PtV₂S₆ (space group C2/m, monoclinic), freestanding sheet, number of layers: 2 by rVV10 → cleavage energy 0.51 J/m2
Th₂S₂SeH₂ (space group R3̄m, rhombohedral), freestanding sheet, number of layers: 3 by rVV10 → cleavage energy 0.37 J/m2
InAlSe₃ (space group R3m, rhombohedral), freestanding sheet, 1 ML by r²SCAN+D3(BJ) → cleavage energy 0.33 J/m2
SbSe₂ (space group C2/m, monoclinic), freestanding sheet, number of layers: 4 by r²SCAN+D3(BJ) → cleavage energy 0.42 J/m2
CaGe₂As₂ (space group R3̄m, rhombohedral), freestanding sheet, number of layers: 3 by r²SCAN+rVV10 → cleavage energy 0.82 J/m2
Mo4Se7S (space group R3m), sheet, 1 layer by SevenNet-l3i5+D3(BJ) (machine-learned potential) → cleavage energy 0.54 J/m2
CdCl₂ (space group R3̄m, rhombohedral), freestanding sheet, number of layers: 5 by r²SCAN+D3(BJ) → cleavage energy 0.21 J/m2
Hf₂Ti₂SnS₁₀ (space group C2/m, monoclinic), freestanding sheet, 1 ML by r²SCAN+D3(BJ) → cleavage energy 0.35 J/m2
Bi₂Sb₄STe₈ (space group Cm, monoclinic), freestanding sheet, 1 ML by r²SCAN+rVV10 → cleavage energy 0.30 J/m2
SiSbSe3 (space group R-3), sheet, 1 layer by rVV10 → cleavage energy 0.35 J/m2
ilmenite-type SnTiO₃ (space group R3̄, rhombohedral), freestanding sheet, 1 ML by rVV10 → cleavage energy 0.33 J/m2
MgPbBr₄ (space group P2/m, monoclinic), freestanding sheet, number of layers: 2 by rVV10 → cleavage energy 0.24 J/m2